{"compound": "(11-20)-oriented hexagonal Ta2CN surface", "space_group": "No. 187", "system": "slab thickness = 5.9 Å", "method": "r²SCAN+SOC", "WF [eV]": 4.48}
{"compound": "La8PdSn2 intermetallic", "system": "slab cut parallel to the (001) plane, thickness ≈ 13 Å, indices referred to the ordered cell", "method": "vdW-DF-cx", "WF [eV]": 2.36}
{"compound": "Sc3SiN", "system": "slab cut parallel to the (100) plane, ≈9-Å-thick layer with the outermost Sc substituted by Lu, indices in the ordered crystal's lattice basis", "method": "MS0", "WF [eV]": 2.74}
{"compound": "tetragonal NiAg2Cu4 intermetallic", "space_group": "No. 107", "system": "(100) surface plane, slab thickness = 4.1 Å", "method": "HSE06", "remark": "doubtful: the cells may differ in a second way, such as a distortion that only some of them made, so their differences needn't come from the stated change", "WF [eV]": 4.13}